DFT results

At the vdW-DF3-opt2 level, Nd2Ge3Te5Se5 [Pmn21] shows a volume of 27 Å³/atom.
At the r2SCAN level, the (100) surface of CaCu2Ga8 [I4/mmm] shows a work function of 4.3 eV.
According to r2SCAN, LiAlTiSe₄ [P2/m, No. 10] has a density of 4.43 g/cm³, an energy above competing phases of 88 meV/atom and a cohesive energy of 4.04 eV/atom.
According to r2SCAN, the (110) face of TbInF₄ [Cm, No. 8] has a surface energy of 0.3 J/m2.
At the r²SCAN+rVV10 level, the (100) face of AgTe₄ [C2, No. 5] shows a surface energy of 0.3 J/m2.
At the r2SCAN level, ordered K₀.₅Na₀.₅SbO₃ [R3̄, No. 148] shows a density of 4.71 g/cm³, an energy above competing phases of 12 meV/atom and a cohesive energy of 4.18 eV/atom.
According to r2SCAN, Cs₄K₂Ti₂O₇ [P2₁/c, No. 14] has a bulk modulus of 34 GPa.
At the r²SCANh level, Rb4NaLu3Ta2O12 [P2221] shows a calculated band gap of 4.9 eV.
According to HSE06, Zr₆CCl₁₂ [R3̄, No. 148] has a calculated band gap of 1.0 eV.
At the r²SCAN+rVV10 level, Y2Tc3Si [P63/mmc] shows a volume of 18 Å³/atom.
At the r²SCAN, from the optical spectrum level, Ca₃Y₂C₁₀ [Immm, No. 71] shows a plasma energy of the free electrons of 4.03 eV.
At the r2SCAN level, HgS [Pnma, No. 62] shows a density of 7.46 g/cm³, an energy above competing phases of 21 meV/atom and a cohesive energy of 1.93 eV/atom. Experiment gives HgS (cinnabar, P3121) a density of 8.1 g/cm³. Experiment gives HgS (phase not stated) a cohesive energy of 391 kJ/mol, or 2.03 eV per atom (heats of formation).
According to HSE06, Li₂GeSe₃ [Cc, No. 9] has a calculated least direct gap of 2.27 eV and a calculated band gap with spin-orbit coupling of 2.20 eV.
At the rev-vdW-DF2 level, IrGe₂ [Fm3̄m, No. 225] shows a formation energy of -0.2 eV/atom.
According to r²SCAN+rVV10, from the optical spectrum, Ge₃Te₂Se₆ [Cccm, No. 66] has a plasma energy of the free electrons of 3.28 eV.
At the DD-r²SCANH with spin-orbit coupling level, Cs₂MgGeTe₄ [C2, No. 5] shows a calculated band gap of 2.5 eV.